1. amorphous MgSiO3, reaction Mg-O + H2O → Mg-OH + H-O of one molecule with one Mg-O bond, at one 1.91 Å bond picked for a low transition state, with the attacked Mg bonded to 5 O, and the leaving O to 1 Si and 2 Mg at angles of 88° and 170° to the bond, before the molecule comes: r²SCAN+rVV10 (remark: a learned potential made the glass) net atomic charge on the attacked Mg (Bader) 1.72 e, partial charge (Bader) on the leaving O -1.64 e